La5Ir2 (C2/c), (001) surface, 3.6 Å film / r²SCAN / surface energy per unit area 0.9 J/m^2
Sn4SeTe3 (P2/c, #13), neutral vacant tellurium site (site 3 of 3), 32-atom cell, chemical potentials of the pure elements / mBEEF (remark: doubtful: it includes the strain energy of another functional's geometry) / defect formation energy 1.3 eV
Sc8Si4Te3Se (R-3m, #166) / r²SCAN / Sc2SiTe–Sc2SiSe mixing energy (R-3m endmembers as reference) 12.46 meV/atom
CaMgAu2 (P4/mmm, #123) / PET-OMAD-S (machine-learned potential) / Voigt–Reuss–Hill shear modulus 24.78 GPa / Young's modulus (Voigt–Reuss–Hill average) 66.04 GPa / elastic tensor component C11 78.16 GPa / elastic tensor component C12 57.65 GPa / elastic tensor component C13 55.64 GPa / elastic tensor component C33 100.7 GPa
Ge8S3Se5 (Pm, #6), arsenic replacing sulfur (site 2 of 3), 1 in every 6 substituted / HSE / computed largest eigenvalue gap in the neighborhood of the Fermi level 0.728 eV / computed E_gap (HOMO-LUMO) 0.000 eV
V2PdAg (C2/m) / GGA-PBEsol / bulk modulus B0 194 GPa
Mg6Ir2Ag (P-3m1), Cd substituting for Mg (next to 4 Ir and 10 Mg), 1 in 24 / HSE / mean density of states in a window of roughly ±0.4 eV centred on EF 0.331 states/eV per atom
Zr3Ti3N (P1) / PET-OMat-S (machine-learned potential) / V/N 18 Å^3/atom
Sc6GeS5 (C2/m, #12), (010) surface, thickness t = 16.5 Å / optB86b-vdW (remark: doubtful: it includes the strain energy of another functional's geometry) / surface energy per unit area 1.3 J/m^2
VZn2CdGa3 (C2/m, #12) / DFT-LDA / formation energy -0.1 eV/atom
Cs2InCrI6 (Fm-3m, #225), (110) surface, thickness t = 8.3 Å / HISS (remark: not the ground state; doubtful: the k-mesh, or the interpolation on it, may be too coarse) / computed band gap Eg 1.9 eV
Li2BeSiTe4 (I-4), Co substituting for Li (site 1 of 2), 1 in 8 / HSE (remark: doubtful) / computed largest eigenvalue gap in the neighborhood of the Fermi level 1.188 eV